atomic O adsorbed on bare anatase TiO2(101) (coverage 0.86 per nm²) was studied in ωB97M-V//r2SCAN+rVV10 (remark: not checked against measurements), where its binding energy to the surface (negative if bound) equals -1.87 eV and its ΔE_ads relative to ½ O2(g) equals 0.81 eV.
Within RPBE//rev-vdW-DF2, CH3NNH/Pt(111) (remark: the same calculation in rev-vdW-DF2 missed its lab check) is found to have a ΔE_ads (negative for stable adsorption) of -0.62 eV and a formation energy E_f with respect to gaseous CH4, NH3 and H2 of 3.31 eV.
Within a mean-field microkinetic model on r2SCAN+rVV10//rev-vdW-DF2 (worse than guessing on published processes), thermal atomic layer deposition of Mo on Mo(110) from Mo(C6H6)(CO)3 and CH3OH, with Mo(C6H6)(CO)3 dosed first (doses: 10 Pa for 2 s then 100 Pa for 10 s, with 5 s purges) (remark: this model missed its lab check; the model has no sink for the precursor's carbon, so any that stays limits growth; saturation is unsure, as dense layers rebuild the surface; no growth of Mo, with solid C favoured; that may be false, as this functional puts deposition too far uphill; not yet steady; the lack of growth may be false, as a ligand can't leave in the model) is found to have a net number of Mo atoms deposited per unit area per cycle at 100 °C of 0.00 atoms/nm².
Within PBE0-D3(BJ)//ωB97X-D3(BJ), gaseous AlCl(NCO) (name: chloro(isocyanato)aluminium) (remark: not checked against measurements) is found to have an ionisation energy (vertical) of 8.82 eV, an adiabatic ionisation energy of 7.81 eV, a vertical electron affinity of 1.72 eV, an adiabatic EA of 2.24 eV and a negative-ion vertical detachment energy of 2.79 eV.
The N_O defect in indium gallium zinc oxide (InGaZnO4) (P2/m) (with its cations ordered, on the O site with 3 In + 1 Zn neighbours at a mean 2.12 Å, net spin 0 μB at charge +5 and 1 μB at charge +4) was studied in HSE06 + one-dimensional multiphonon theory (remark: it has rearranged away from the named sites; an unsure charge correction; from an extrapolated curve; other routes probably dominate; depends on where the coupling is taken; such values missed their lab check badly, and real capture can be far faster), where its electron capture cross-section σ_n at 300 K via direct multiphonon emission, defect charge q = +5 before capture equals 2.9e-17 cm², its electron capture cross-section σ_n at 150 K via direct multiphonon emission, defect charge q = +5 before capture equals 5.9e-18 cm², its electron capture cross-section σ_n at 450 K via direct multiphonon emission, defect charge q = +5 before capture equals 9.2e-17 cm², its nonradiative electron capture coefficient at 300 K, direct multiphonon emission, for a center initially in charge state +5 equals 6.7e-10 cm³/s and its local Arrhenius activation energy of the electron-capture cross-section σ_n at about 300 K, trap charge +5 before capture equals 0.08 eV.
Within r2SCAN+rVV10//rev-vdW-DF2, the reaction HCN* → CN* + H* on N/Ti-terminated TiN(100) (remark: the same calculation in rev-vdW-DF2 missed its lab check) is found to have an activation energy (E_a) relative to the adsorbed reactant state of 0.88 eV and an E_TS relative to the gas-phase reactant of -0.03 eV.
Within r2SCAN with semicore states, an O atom (bonded to 1 In, 1 Ga and 2 Zn at 1.93 to 2.13 Å) in amorphous mixed oxide of indium, gallium and zinc in the atomic proportions 2:1:2 (defect-free, quenched sample 2) (remark: such values missed their lab check; a learned potential made the glass) is found to have an oxygen-17 quadrupolar coupling C_Q of 0.93 MHz.
An O atom (bonded to 1 In, 1 Ga and 1 Zn at 1.83 to 2.12 Å) in amorphous mixed oxide of indium, gallium and zinc in the atomic proportions 2:3:1 (defect-free, quenched sample 2) was studied in r²SCAN (remark: such values missed their lab check; a learned potential made the glass), where its oxygen-17 quadrupolar coupling C_Q equals 4.72 MHz and its asymmetry η_Q of the quadrupole coupling tensor equals 0.49.
NaCl-type scandium monoantimonide (r2SCAN structure) was studied in LAK + Boltzmann transport with a constant relaxation time (remark: the same calculation in r2SCAN missed its lab check on Hall coefficients for a constant mean free path; without dispersion, so weakly bound layers or chains may lie too far apart; the mean Hall coefficient's sign depends on the scattering that is assumed), where its ordinary Hall coefficient R_0 in the weak-field limit at 295 K (negative for electron-like carriers) equals 5.79 ×10⁻¹⁰ m³/C.
the gas-phase dissociative ionization e⁻ + ZrCl(OMe)3 → Zr(OMe)3⁺ + Cl + 2 e⁻ was studied in r2SCAN-D4//ωB97X-D3(BJ) (remark: not checked against measurements), where its thermochemical onset at 0 K equals 11.03 eV.
Mg on In's site in bixbyite In2O3 (Ia-3) (C2-symmetric In site, charge +1, no free-carrier scattering, 1e20 defects/cm³) was studied in r2SCAN + T-matrix and Boltzmann transport (remark: this method missed its lab check on dopants that give free carriers; the defect's scattering is probably a little low), where its relative reduction in κ_ph (300 K) equals 15 % and its increase in thermal resistivity at 300 K equals 13 m K/kW.
Within r2SCAN+rVV10//rev-vdW-DF2, MoOBr3 (P21/c) (remark: not checked against measurements; open d shells are described poorly without a U) is found to have a formation enthalpy at 298 K in the harmonic approximation, referenced to solid Mo, O2 gas at 1 bar and Br2 gas at 1 bar of -1.250 eV atom⁻¹.
Within DD-RSH-CAM, the H_N defect in silicon carbodiimide nitride (Si2CN4) (Aea2) (on the 8b site with 1 C neighbours at a mean 1.21 Å) (remark: the carriers may be the host's own; a charge may not be stable) is found to have a (0/2−) transition level above the valence band of 5.81 eV and a (0/2−) transition level below the conduction band of 1.66 eV.
Within LAK on r2SCAN geometries, an In atom (bonded to 6 O; 3.68 Å from the defect) at an O vacancy holding one H (charge +1; as H on metal; the missing O was bonded to 1 Ga and 2 Zn; nearest metals Ga at 1.8 Å, Zn at 2.0 Å, Zn at 2.3 Å, Zn at 2.9 Å and Zn at 3.2 Å) in amorphous mixed oxide of indium, gallium and zinc in the atomic proportions 5:1:3 (remark: such values missed their lab check, which had only other elements; a learned potential made the glass) is found to have a ¹¹⁵In C_Q of 273 MHz.
Within r2SCAN+rVV10//rev-vdW-DF2, the reaction CH3NH2* → CH3NH* + H* on Ni-terminated δ-Ni2Si(100) (axes b < a < c) (remark: not checked against measurements) is found to have a reaction energy for separately adsorbed reactants and products of 0.14 eV.
the gas-phase reaction Bi(NEt2)3 → Bi(NHEt)(NEt2)2 + C2H4 was studied in ωB97M-V//PBE0-D3(BJ) (remark: not checked against measurements), where its ΔrH(298 K) equals 74.6 kJ mol⁻¹, its reaction free energy at 298 K and 1 bar equals 24 kJ mol⁻¹, its reaction free energy at 500 K and 1 bar equals -12 kJ mol⁻¹ and its reaction free energy at 700 K and 1 bar equals -47 kJ mol⁻¹.
Within RPBE//rev-vdW-DF2, the reaction Ru(EtCp)(dmpd)* → Ru(CH3C(CH)CHC(CH2)CH3)(EtCp)* + H* on Ru(0001) precovered with 0.6 dmpd per nm² (1.59 nm² cell, dmpd: 2,4-dimethylpentadienyl) (remark: the reactant is unbound in this method, so this means little) is found to have an activation energy (E_a) relative to the adsorbed reactant state of 1.87 eV.
Within PBE0-D3(BJ)//ωB97X-D3(BJ), ZrClBr2⁺ formation from gas-phase ZrClBr3 (e⁻ + ZrClBr3 → ZrClBr2⁺ + Br + 2e⁻) (remark: not checked against measurements) is found to have a thermochemical onset at 0 K of 11.88 eV.
wurtzite AlN with 16.7% Lu on the cation sublattice (stress-free, one quasi-random Al40Lu8N48 cell) was studied in r2SCAN+rVV10, where its Q_Bader(Al), mean equals 2.49 e, its Q_Bader(Lu), mean equals 1.93 e and its Q_Bader(N), mean equals -2.40 e.
Within r2SCAN on r2SCAN+rVV10 geometries, a surface O atom (bonded to 2 Si, and to Al of the adsorbate; 2.3 Å below the adsorbate-free surface's top heavy atom) beside intact adsorbed AlMe2(OiPr) on amorphous SiO2 with 4.1 Si-CH3 per nm² (coverage 0.69 per nm²) (remark: one small patch, and a learned potential made the glass) is found to have a ground-state QTAIM charge of O of -1.65 e and a Bader atomic charge q(O) in the core-hole final state, hole charge counted of -0.96 e.
The reaction ZrCl4 → ZrCl3* + Cl* at a full inhibitor layer of aniline (bound by aniline → C6H6N* + ½ H2; 2.0 per nm²) on bare W(110) (1.48 nm² cell, gas at 10 Pa) was studied in transition-state theory on r2SCAN+rVV10 (remark: not checked against measurements; no saddle was found; other bonds change too; the product can fall back, so it assumes a further step that takes 1 s; the products lie above the transition state; the reference layer relaxed to a lower form; with estimated vibrations), where its base-10 logarithm of the per-site net rate in s⁻¹ at 150 °C, assuming no competing reactions equals -1.1, its base-10 logarithm of the per-site net rate in s⁻¹ at 250 °C, assuming no competing reactions equals -0.9 and its base-10 logarithm of the per-site net rate in s⁻¹ at 350 °C, assuming no competing reactions equals -0.7.
the gas-phase dissociative electron attachment e⁻ + InCpMe2 → InMe2 + Cp⁻ was studied in r2SCAN-D4//ωB97X-D3(BJ) (remark: not checked against measurements), where its thermochemical onset at 0 K equals 0.75 eV.
Within ωB97M-V/C-PCM//B3LYP-D4, the Si-H cleavage reaction between F⁻(aq) and the SiH(GeH3)2-H cluster model of SiGe (3 further explicit waters, etchant at 1 mol/L, associative path) (remark: this method missed its lab check) is found to have a free energy of the pre-reaction complex with respect to the isolated reactants at 25 °C of 45.4 kJ mol⁻¹, a G(TS1) − G(separated reactants) for Si–F formation at 25 °C of 46.0 kJ mol⁻¹, a free energy ΔG of the reaction intermediate referenced to infinitely separated reactants (adduct, 25 °C) of 37.6 kJ mol⁻¹, a relative Gibbs energy of TS2 (Si-H cleavage and H transfer, 25 °C, separated reactants = 0) of 119.6 kJ mol⁻¹ and a G(product complex) − G(separated reactants) at 25 °C of -29.4 kJ mol⁻¹.
Within LAK on r2SCAN geometries, an O atom (bonded to 2 In, 1 Ga and 1 Zn at 1.99 to 2.20 Å) in amorphous mixed oxide of indium, gallium and zinc in the atomic proportions 1:1:2 (defect-free, quenched sample 6) (remark: such values missed their lab check; a learned potential made the glass) is found to have an oxygen-17 quadrupolar coupling C_Q of -2.61 MHz.
Ge diffusion along the Σ9 (221)[1-10] STGB in fcc Cu was studied in r²SCAN (remark: this method missed its lab check), where its migration barrier of the Ge_Cu–V_Cu complex in the [1-10] direction equals 0.45 eV, its migration barrier of the Ge_Cu–V_Cu complex in the [11-4] direction equals 0.53 eV, its E_m of the Ge interstitial/interstitialcy along [1-10] equals 0.44 eV and its E_m of the Ge interstitial/interstitialcy along [11-4] equals 0.55 eV.
a 52.2°-misoriented bicrystal of CsCl-type RuAl with Ru replaced by Al at the asymmetric Σ75 (3 -4 0)/(2 -11 10) interface (lowest arrangement found, 5.99 antisite atoms per nm²) was studied in r2SCAN + Landauer transport (remark: this method missed its lab check on pure metals' clean boundaries; a lower structure may exist; may depend on the cell's size), where its resistance–area product (RA) equals 2.70 fΩ m², its mean electron reflectivity seen from the (3 -4 0) grain equals 78.5 %, its mean electron reflectivity seen from the (2 -11 10) grain equals 78.6 % and its Landauer conductance divided by cross-sectional area equals 0.2913 ×10¹⁵ S/m².
An F atom (bonded to Si of the surface; one of 2 alike) of reacted MoF6 (split into F4Mo (on Co and Si) and 2 × F (on Si)) on bare CoSi2(111), ending in a Si-Co-Si trilayer (coverage 0.91 per nm²) was studied in RPBE ΔSCF on r2SCAN+rVV10 geometries (remark: its lab check passed, but had no case like this; other products may be lower), where its F 1s core-level binding energy relative to E_F (calibrated against one experimental peak) equals 684.67 eV.
the splitting of adsorbed Ta(NH3)I2 into adsorbed Ta(NH2)I2 and one hydrogen adatom on the nitrogen-terminated (10-11) plane of epsilon-phase TaN was studied in harmonic transition-state theory on r2SCAN+rVV10//rev-vdW-DF2 (remark: the same calculation in rev-vdW-DF2 missed its lab check on barriers; the barrier may be too low, as DFT didn't follow the whole path; the barrier may be far too high, as the path may not begin at the reactant's lowest pose), where its log₁₀ of the forward rate constant k_f (s⁻¹) at 200 °C equals 0.0, its log₁₀ of the forward rate constant k_f (s⁻¹) at 300 °C equals 2.1, its log₁₀ of the forward rate constant k_f (s⁻¹) at 400 °C equals 3.6 and its lg(k_rev/s⁻¹) at 300 °C, site-normalised, unit coverages equals -7.3.
Within HSE06 on r2SCAN+rVV10 geometries, P21/c HfO2 co-doped with 6.25% La and 6.25% Al on the cation sublattice, charge-compensated by vacancies on 3.12% of O sites (stress-free, one quasi-random Hf28La2Al2O62 cell) (remark: not checked against measurements) is found to have a theoretical VBM–CBM gap (counting any defect levels) of 5.7 eV.
electron-impact ion-pair formation from gas-phase NbFCl4 giving NbCl4⁺ and F⁻ was studied in ωB97M-V//ωB97X-D3(BJ) (remark: not checked against measurements), where its thermochemical onset at 0 K equals 9.00 eV.
Within harmonic transition-state theory on r2SCAN+rVV10//rev-vdW-DF2, the decomposition of chemisorbed or physisorbed CH2CHCH to surface-bound CH2CCH and H on Al/Rh-terminated RhAl(110) (remark: the same calculation in rev-vdW-DF2 missed its lab check on barriers) is found to have a log₁₀ of the forward rate constant k_f (s⁻¹) at 200 °C of 5.4, a log₁₀ of the forward rate constant k_f (s⁻¹) at 300 °C of 6.7, a log₁₀ of the forward rate constant k_f (s⁻¹) at 400 °C of 7.6 and a lg(k_rev/s⁻¹) at 300 °C, site-normalised, unit coverages of 1.0.
Within ωB97M-V//r2SCAN+rVV10, the ligand transfer F* + Si(CH3)4 → CH3* + SiF(CH3)3, which hands CH3 to a top Al atom (originally bonded to 6 F) on sixfold-coordinated site on the α-AlF3 (01-12) surface (1.92 nm² cell) (remark: not checked against measurements) is found to have an adsorption energy before reaction (negative if bound) of -0.89 eV, a reaction energy with products still adsorbed, relative to the separated reactants of 0.13 eV and a reaction energy with the surface in its lowest-energy configuration found, separated reactants to separated products of 0.42 eV.